Calculations on tetragonal MgRu2V in P4/mmm, No. 123 with r²SCAN yield a ρλ product along the least favorable axis of 16.5 ×10⁻¹⁶ Ω m².